## FeRuV2 in P4/mmm
PBE results
electronic DOS in a window of about ±0.2 eV centered on the Fermi energy: 1.200 states/eV per atom
⟨vF⟩: 2.238 10⁵ m/s
spin polarization near EF: 41.76 %
largest local spin magnetic moment μ_spin: 1.470 μ_B

## Al3Pt2 in P-3m1
r²SCAN results
electronic DOS in a window of about ±0.2 eV centered on the Fermi energy: 0.164 states/eV per atom

## CrTa2C3 in Immm
revPBE results
electronic DOS in a window of about ±0.2 eV centered on the Fermi energy: 0.320 states/eV per atom
spin polarization near EF: 11.92 %
largest local spin magnetic moment μ_spin: 2.038 μ_B

## Sn2Zn2C3 in R3m
LDA (VWN) results
electronic DOS in a window of about ±0.2 eV centered on the Fermi energy: 0.146 states/eV per atom

## Pb2CuO3 in Immm
LAK results
electronic DOS in a window of about ±0.2 eV centered on the Fermi energy: 0.130 states/eV per atom

## GaCuO2 in P3m1
PBE results
electronic DOS in a window of about ±0.2 eV centered on the Fermi energy: 0.413 states/eV per atom
⟨vF⟩: 1.434 10⁵ m/s
spin polarization near EF: -26.55 %
largest local spin magnetic moment μ_spin: 0.143 μ_B

## WNbTe4 in P-6m2, at 4 GPa
LDA results
electronic DOS in a window of about ±0.2 eV centered on the Fermi energy: 0.578 states/eV per atom

## In2TeSe in P4/mmm, at 6 GPa
rev-vdW-DF2 results
remark: doubtful: the k-mesh, or the interpolation on it, may be too coarse
electronic DOS in a window of about ±0.2 eV centered on the Fermi energy: 0.491 states/eV per atom
⟨vF⟩: 6.953 10⁵ m/s

## SbAlP2 in P-4m2, on the lattice of GaAlP2
PBEsol results
electronic DOS in a window of about ±0.2 eV centered on the Fermi energy: 0.484 states/eV per atom
⟨vF⟩: 5.987 10⁵ m/s

## rock-salt GeC
GFN1-xTB (tight binding) results
electronic DOS in a window of about ±0.2 eV centered on the Fermi energy: 0.477 states/eV per atom
⟨vF⟩: 5.472 10⁵ m/s
energy difference ΔE with respect to the R3m phase: 959.2 meV per atom

## Zn2PdRu in Pmm2, +0.5% biaxial strain parallel to (010)
PBEsol results
electronic DOS in a window of about ±0.2 eV centered on the Fermi energy: 0.715 states/eV per atom
⟨vF⟩: 3.625 10⁵ m/s

## Mn3LaSi2 in P6/mmm
PBEsol results
remark: doubtful
electronic DOS in a window of about ±0.2 eV centered on the Fermi energy: 0.935 states/eV per atom

## PbMoO3 in Pm-3m, at 20 GPa
WC results
electronic DOS in a window of about ±0.2 eV centered on the Fermi energy: 0.361 states/eV per atom

## ReSTe in R3m, at 3 GPa
r²SCAN+rVV10 results
electronic DOS in a window of about ±0.2 eV centered on the Fermi energy: 0.674 states/eV per atom
⟨vF⟩: 3.609 10⁵ m/s

## AlHgO2 in R-3m, at 2 GPa
PBEsol results
electronic DOS in a window of about ±0.2 eV centered on the Fermi energy: 0.363 states/eV per atom
⟨vF⟩: 3.717 10⁵ m/s

## Bi3N4, sheet
LDA results
electronic DOS in a window of about ±0.2 eV centered on the Fermi energy: 0.598 states/eV per atom

## Sn2CSi in R3m
LDA results
electronic DOS in a window of about ±0.2 eV centered on the Fermi energy: 0.205 states/eV per atom
⟨vF⟩: 4.140 10⁵ m/s

## NbZrO4 in P-4m2, -0.75% biaxial strain parallel to (001)
revTPSS results
remark: doubtful: the average over energy may be far from the value at the Fermi level itself, and can even change the other way
electronic DOS in a window of about ±0.2 eV centered on the Fermi energy: 0.635 states/eV per atom

## Sc5N4P in C2/m
LDA results
electronic DOS in a window of about ±0.2 eV centered on the Fermi energy: 0.093 states/eV per atom

## AuZn3 in Pm-3m
r²SCAN results
electronic DOS in a window of about ±0.2 eV centered on the Fermi energy: 0.232 states/eV per atom
⟨vF⟩: 13.99 10⁵ m/s

## CuInSn2O6 in Amm2
r²SCAN results
electronic DOS in a window of about ±0.2 eV centered on the Fermi energy: 0.265 states/eV per atom
spin polarization near EF: -84.16 %
largest local spin magnetic moment μ_spin: 0.093 μ_B

## Al6NbTa in C2/m
PBE results
electronic DOS in a window of about ±0.2 eV centered on the Fermi energy: 0.130 states/eV per atom

## Heusler SnCuNi2, +2.4% [111] uniaxial strain, lateral dimensions fixed
WC results
electronic DOS in a window of about ±0.2 eV centered on the Fermi energy: 0.584 states/eV per atom
⟨vF⟩: 5.839 10⁵ m/s

## In4BSb5 in R3m
PBE results
electronic DOS in a window of about ±0.2 eV centered on the Fermi energy: 0.104 states/eV per atom